Computed values

formula  symmetry  system  method  remark  result
one Ca atom on free-standing monolayer 1H-MoSe2 with O in place of one Se of the upper face  -  -  RPBE on r²SCAN+rVV10 geometries  not checked against measurements; assumes that the spin changes freely  top-to-bottom penetration barrier (E$_{b}$) from the as-landed adsorbed state 3.80 eV; activation energy for passing through the sheet from below, starting from the landing site 3.15 eV; ΔE‡ for passage through the sheet from the most stable site 4.06 eV
clean wurtzite ZnO(10$\bar{1}$0)  -  Cl atom (in Cl3Si; bonded to Si, and to Zn of the surface) of the adsorbed product of the step SiCl3* → SiCl2* + Cl* (earlier: Si2Cl6 dissociates at its bond to SiCl3; SiCl3 = trichlorosilyl), θ = 0.75 nm⁻²  r²SCAN ΔSCF on r²SCAN+rVV10 geometries  its lab check passed, but had no case like this; the product may have lower forms  Cl 2p3/2 binding energy (referenced to the vacuum level of the adsorbate-free surface, calibrated to one measured line) 204.64 eV
CH$_{3}$CH$_{2}$OH* dissociation to CH$_{3}$CH$_{2}$O* + H* on CH$_{2}$CHCH$_{2}$/Mo(110) with 2.7 CH$_{2}$CHCH$_{2}$ species/nm²  -  in-plane cell area 1.12 nm²  r²SCAN+rVV10//rev-vdW-DF2  not checked against measurements  reaction energy E$_{rxn}$, non-interacting separate adsorbates -1.74 eV
surface reaction SiHCl$_{3}$* → SiCl$_{3}$* + H* on CoSi (100), Co/Si-terminated, carrying 1.9 Cp per nm² beforehand  -  in-plane cell area 1.56 nm²  RPBE//rev-vdW-DF2  any barrier to entering the layer is left out  TS energy vs. gas-phase reactant 1.08 eV
rhombohedral LaAlO$_{3}$  -  Ge-for-La substitution  r2SCAN meta-GGA  -  nearest-neighbor Ge-O distance (charge state +1) 1.88 Å; off-centre displacement of the Ge atom at charge +1 1.06 Å; nearest-neighbor Ge-O distance (charge state -1) 2.07 Å; off-centre displacement of the Ge atom at charge -1 0.57 Å
O-vacancy defect near the interface between Al$_{2}$O$_{3}$ and Al$_{0.25}$Ga$_{0.75}$N(0001)  -  interface 1, Al$_{0.25}$Ga$_{0.75}$N (0001) (Ga face)/amorphous Al$_{2}$O$_{3}$, d = 3.1 Å into the Al$_{2}$O$_{3}$, site bonded to 3 Al atoms  r2SCAN meta-GGA  one site in one model; a metastable level in HSE06; the same calculation in HSE06 missed its lab check  energy of the +1/0 transition level relative to the valence-band edge of Al$_{0.25}$Ga$_{0.75}$N 2.13 eV
Si on Ga's site with added H near the interface of Si3N4 on the polar faces of GaN  -  0.8 Å into the GaN from interface 1, the Ga face, (0001), of GaN against Si3N4  r2SCAN meta-GGA  one site in one model; shallow levels aren't counted; its depth differs with its charge  preferred charge state in the p-type limit (Fermi level at the GaN VBM) 2 e; q(E$_{F}$ = E$_{CBM}$), GaN 0.00 e
HfZrO$_{4}$  Pc  N-for-O substitution, on the O sublattice with 2 Hf and 2 Zr neighbours, average bond length 2.19 Å, total magnetization 1 μB for q = +6 and 0 μB for q = +5  DD-r²SCAN  it has rearranged away from the named sites; one charge is never the lowest (negative U); an unsure charge correction; a lower structure may be missing; such values missed their lab check  structural relaxation energy of the q = +6 state from the atomic positions of the q = +5 state 1.14 eV; S$_{HR}$ in charge state +6, from the geometry of charge state +5 37; effective phonon frequency ħΩ for charge state +6 in the +6/+5 configuration coordinate diagram 25 meV; structural relaxation energy of the q = +5 state from the atomic positions of the q = +6 state 1.37 eV; S$_{HR}$ in charge state +5, from the geometry of charge state +6 43; effective phonon frequency ħΩ for charge state +5 in the +6/+5 configuration coordinate diagram 27 meV
aqueous-phase [La(C$_{4}$H$_{3}$O$_{6}$)(H$_{2}$O)$_{6}$]  -  tricapped trigonal prismatic, singlet, ligand bound by 1 alcohol O, 1 alcohol OH and 1 carboxyl O, protonated at coordinated alcohol O; ligand, in any protonation state: L-tartrate  B3LYP-D4/C-PCM with no outer waters  -  highest harmonic frequency 3844 1/cm
solid Re(C13H19)(CO)2 (C13H19 has SMILES C=CCCc1c(C)c(C)c(C)[c-]1C)  -  molecular solid, space group: P21/c, formula units per primitive cell: 4  rev-vdW-DF2  this method missed its lab check on differences between like compounds; this functional's sublimation energies depend on the pseudopotentials  static-lattice sublimation energy 120.2 kJ mol⁻¹; molar enthalpy of sublimation at T = 298 K, taken as the electronic sublimation energy minus 2RT 115.3 kJ mol⁻¹; E(unrelaxed isolated molecule) − E(crystal per molecule) 122.7 kJ mol⁻¹; intramolecular energy change on going from the crystal conformation to the relaxed gas-phase conformation -2.4 kJ mol⁻¹
gaseous As(SH)  -  name: (sulfanyl)arsenic  G0W0@ωB97X-D3(BJ)//ωB97X-D3(BJ)  not checked against measurements  IE of occupied level 1, numbered from the top with degenerate levels merged 8.3 eV; IE of occupied level 2, numbered from the top with degenerate levels merged 9.3 eV; IE of occupied level 3, numbered from the top with degenerate levels merged 10.3 eV; IE of occupied level 4, numbered from the top with degenerate levels merged 11.2 eV; IE of occupied level 5, numbered from the top with degenerate levels merged 11.7 eV; IE of occupied level 6, numbered from the top with degenerate levels merged 14.0 eV
amorphous multicomponent oxide with In, Ga and Zn cations in a mole ratio of 1:4:1  -  Ga atom (bonded to 4 O; 3.96 Å from the defect) at an O vacancy (charge 0; the missing O was bonded to 3 Ga; nearest metals Ga at 1.5 Å, Ga at 1.6 Å, Ga at 2.6 Å, Ga at 3.5 Å and Zn at 3.5 Å)  r2SCAN meta-GGA  not checked against measurements; a learned potential made the glass; with the core hole its sign may differ  Ga 1s XPS binding energy shift (initial-state approximation) referenced to the mean of all Ga sites in the defect-free film -0.20 eV; initial-state chemical shift of the Ga 1s XPS binding energy from the same atom's defect-free value -0.35 eV
isolated Ga adatom on single-layer hexagonal BN  -  -  transition-state theory on PBEsol with r²SCAN+rVV10's prefactor  the same calculation in r2SCAN+rVV10 missed its lab check on barriers; only a scale, as the barrier is under 3 kT  k$_{hop}$ per path along the easiest direction (T = 25 °C) 2.5e+11 s⁻¹; k$_{hop}$ per path along the easiest direction (T = 100 °C) 3.1e+11 s⁻¹; k$_{hop}$ per path along the easiest direction (T = 250 °C) 4e+11 s⁻¹; k$_{hop}$ per path along the easiest direction (T = 400 °C) 4.6e+11 s⁻¹
hydroxylated monoclinic HfO2(-111), with 2.3 terminal OH and 2.3 bridging OH per nm²  -  reaction O-H* + SiH2(NHtBu)2 → O-SiH2(NHtBu)* + tBuNH2 (first ligand exchange), 1.31 nm² cell  RPBE//r²SCAN+rVV10  not checked against measurements  ΔE$_{rxn}$ (separated reactants → separated products) 0.38 eV; energy of the separated products relative to the separated reactants for the best site identified -0.31 eV; energy of reaction with all products still adsorbed, relative to the isolated reactants 0.47 eV; energy required to desorb the gaseous product -0.09 eV
the gas-phase silylation MoH2(EtCp)2 + SiH4 → MoH2(EtCp)(SiH3) + EtCpH  -  EtCpH: 1-ethylcyclopentadiene  ωB97X-D3(BJ)  -  interatomic distance R(H-C) of the newly created bond in the second product 1.11 Å; Mayer bond index for the H-C bond formed in the second product 0.92
gaseous c-C6H12  -  name: cyclohexane  binary-encounter-Bethe (BEB) theory on G0W0 levels//ωB97X-D3(BJ)  not checked against measurements  electron energy at the peak of the ionisation cross section 72 eV
single cobalt adatom on tantalum (110) subjected to 3% in-plane biaxial compression  -  -  transition-state theory on r²SCAN+rVV10  not checked against measurements; functionals disagree on its spin  k$_{hop}$ per path along the easiest direction (T = 25 °C) 53000 s⁻¹; k$_{hop}$ per path along the easiest direction (T = 100 °C) 1.8e+06 s⁻¹; k$_{hop}$ per path along the easiest direction (T = 250 °C) 1e+08 s⁻¹; k$_{hop}$ per path along the easiest direction (T = 400 °C) 9.8e+08 s⁻¹
RhSi  Pnma  freestanding [010]-oriented nanowire, 1.06 nm in diameter,, 20 atoms per unit cell, composition Rh$_{10}$Si$_{10}$  r2SCAN meta-GGA  magnetic here, unlike the bulk, perhaps spuriously; functionals differ widely on its moments; another spin state competes; another spin state is nearly tied, and may conduct very differently  g(E$_{F}$), electronic density of states per atom at the Fermi level 0.570 states/(eV atom)
reaction Al(iPr-amd)* → Al* + iPr-amd* on Al/Cu-terminated η2-CuAl(001) (axes b < c < a)  -  iPr-amd: N,N'-diisopropylacetamidinate  r²SCAN+rVV10//rev-vdW-DF2  this method puts whole depositions too far uphill  reaction energy E$_{rxn}$, non-interacting separate adsorbates -0.37 eV
AlN(10-10), with one OH on each top Al and one H on each top N  -  band of the rock of CH3 bonded to N (the highest in wavenumber of 3 such; 3 modes per cell) at the reacting site after the step O-H* + Hf(NMe2)4 → O-Hf(NMe2)3* + HNMe2, 0.9 nm² cell  r²SCAN+rVV10  noisy force constants; the product may have lower forms  intensity-weighted average harmonic wavenumber 1269 1/cm
α-AlF3(01-12) at its sixfold site  -  reaction Al(CF3COO)* + 2 F* → Al vacancy + AlF2(CF3COO)(g) at a top Al atom (originally bonded to 6 F), 1.92 nm² cell  RPBE//r²SCAN+rVV10  not checked against measurements  energy cost of releasing the etch product from the surface into the gas phase 3.61 eV
fluorinated rutile SnO$_{2}$(110) (9.3 F/nm²)  -  ligand transfer F* + Sn(acac)2 → acac* + SnF(acac), which hands acac to a top Sn atom (originally bonded to 5 O and 1 F), surface area of 1.29 nm² per cell  r²SCAN+rVV10  not checked against measurements; sensitive to the slab's thickness  ΔE$_{rxn}$ (separated reactants → separated products) -0.18 eV; energy of the adsorbed products relative to the separated reactants, before desorption -1.39 eV; energy change on desorption of the gaseous product 1.20 eV
a-In$_{2}$O$_{3}$  -  In atom (bonded to 6 O; 2.73 Å from the defect) at interstitial H (charge -1; as a hydroxyl; nearest metals In at 2.5 Å, In at 2.6 Å, In at 2.7 Å, In at 2.9 Å and In at 3.0 Å)  r2SCAN meta-GGA  such values missed their lab check, which had only other elements; a learned potential made the glass; it may ionize in a larger cell; metals trap two of the electrons, and in HSE06 such forms are almost never as stable as charge +1  ¹¹⁵In quadrupole coupling C_Q (eQV_zz/h) -162 MHz; electric field gradient asymmetry parameter 0.81
bare Ru(0001)  -  band of the antisymmetric C-H stretch of CH3 bonded to C (4 modes per cell) at the reacting site after the step ZnEt* → Zn* + Et* (earlier: ZnEt2 dissociates at its bond to Et), 1.0 nm² cell  r²SCAN+rVV10  such values missed their lab check in r2SCAN+rVV10; the product may have lower forms  lowest harmonic frequency in the band 3062 1/cm; maximum harmonic wavenumber among the band's modes 3096 1/cm